{"compound": "RbK3Tl2I6", "space_group": "C2", "method": "HSE06", "remark": "doubtful: it includes the strain energy of another functional's geometry", "formation energy referenced to the Immm phases of K2TlI3 and Rb2TlI3 [meV/atom]": 0.745}